Calculated properties

At the r²SCAN on HSE06 geometries level, a F-for-O substitution adjacent to an Y-for-Hf substitution (FO–YHf) in baddeleyite-type HfO2 (charge +1, spin 1/2, on the O site with 3 Hf at a mean 2.08 Å, about C1 symmetry, nucleus: Hf with 7 O at 2.06 to 2.18 Å, 2.13 Å from the atom with the most spin) shows a net spin on the atom (in its Voronoi cell) of -0.018 electrons.
According to PBEsol on HSE06 geometries, an interstitial Cr atom (Cr_{i}) in zinc-blende Si0.5Ge0.5 (an ordered alloy, charge +1, spin 5/2, about Td symmetry, nucleus: Si with 4 Ge at 2.39 to 2.47 Å and 1 Cr at 2.51 Å, 2.51 Å from the atom with the most spin, mean of 4 alike) has a net spin on the atom (in its Voronoi cell) of 0.109 electrons.
According to DFT-HSE06, Hg on Si's site in 4H-SiC (P63mc) (4H polytype, charge 0, spin 1, on the hexagonal site of Si, about Cs symmetry, nucleus: Si with 4 C at 1.84 to 1.88 Å, 1.84 Å from the atom with the most spin) has a net spin on the atom (in its Voronoi cell) of 0.000 electrons, a net s spin on the atom (in its PAW sphere) of -0.003 electrons, a net p spin on the atom (in its PAW sphere) of -0.006 electrons and a net d spin on the atom (in its PAW sphere) of 0.007 electrons.
At the PBEsol on HSE06 geometries level, a Co-for-Ti substitution (CoTi) in rutile O2Ti (charge +1, spin 1, about C1 symmetry, nucleus: Co with 6 O at 1.81 to 1.92 Å, part of the defect, 1.81 Å from the atom with the most spin) (remark: this charge is never the stable one) shows a net spin on the atom (in its Voronoi cell) of 0.857 electrons.
At the PBEsol on HSE06 geometries level, C on Si's site next to In on Si's site in diamond cubic Si (Fd-3m) (charge 0, spin 1/2, about Cs symmetry, nucleus: Si with 3 Si at 2.32 to 2.34 Å and 1 In at 2.61 Å, with the most spin, mean of 2 alike) (remark: the cell is far too small for this state) shows a net spin on the atom (in its Voronoi cell) of 0.050 electrons.
At the r²SCAN on HSE06 geometries level, a Cd-for-Zr substitution (CdZr) in monoclinic O2Zr (No. 14) (charge -1, spin 1/2, about C1 symmetry, nucleus: Cd with 7 O at 2.16 to 2.48 Å, part of the defect, 2.48 Å from the atom with the most spin) (remark: this charge is never the stable one) shows a net spin on the atom (in its Voronoi cell) of 0.024 electrons.
At the PBEsol on HSE06 geometries level, an Y-for-Al substitution adjacent to a Zr-for-Al substitution (YAl–ZrAl) in AlN (charge -1, spin 1, about Cs symmetry, nucleus: Al with 4 N at 1.86 to 1.89 Å, 2.91 Å from the atom with the most spin, mean of 2 alike) (remark: sensitive to the k-mesh) shows a net spin on the atom (in its Voronoi cell) of 0.062 electrons.
According to DD-PBE0 on HSE06 geometries, a Ga vacancy defect adjacent to an interstitial H atom (Vac_{Ga}–H_{i}) in GaP (charge 0, spin 1, about C3v symmetry, nucleus: Ga with 4 P at 2.36 to 2.38 Å, 2.36 Å from the atom with the most spin, mean of 6 alike) has a net spin on the atom (in its Voronoi cell) of 0.018 electrons.
According to DFT-HSE06, a Nb-for-Si substitution (NbSi) in beta-N4Si3 (charge -1, spin 1, about Cs symmetry, nucleus: Si with 4 N at 1.67 to 1.78 Å, 2.84 Å from the atom with the most spin) has a net spin on the atom (in its Voronoi cell) of 0.022 electrons, a net s spin on the atom (in its PAW sphere) of 0.004 electrons, a net p spin on the atom (in its PAW sphere) of 0.002 electrons and a net d spin on the atom (in its PAW sphere) of 0.007 electrons.
According to PBEsol on HSE06 geometries, substitutional Ga adjacent to the vacancy (GaGe–VGe) in Ge (at the measured lattice, charge -2, spin 1/2, about Cs symmetry, nucleus: Ge with 4 Ge at 2.45 to 2.48 Å, 4.29 Å from the atom with the most spin, mean of 2 alike) (remark: probably depends on the cell's size; sensitive to the k-mesh) has a net spin on the atom (in its Voronoi cell) of 0.018 electrons.
At the DD-PBE0 on HSE06 geometries level, Ga on Al's site next to Hf on Al's site in alpha-Al2O3 (R-3c) (charge 0, spin 1/2, about C3 symmetry, nucleus: Hf with 6 O at 2.04 to 2.09 Å, part of the defect, 2.67 Å from the atom with the most spin) (remark: this charge is never the stable one) shows a net spin on the atom (in its Voronoi cell) of 0.221 electrons.
At the DFT-HSE06 level, a Mg-for-Si substitution adjacent to a S-for-O substitution (MgSi–SO) in alpha-quartz O2Si (charge -1, spin 1/2, about C1 symmetry, nucleus: S with 1 Si at 2.08 Å and 1 Mg at 2.53 Å, part of the defect and with the most spin) shows a net spin on the atom (in its Voronoi cell) of 0.778 electrons, a net s spin on the atom (in its PAW sphere) of 0.017 electrons, a net p spin on the atom (in its PAW sphere) of 0.473 electrons and a net d spin on the atom (in its PAW sphere) of 0.003 electrons.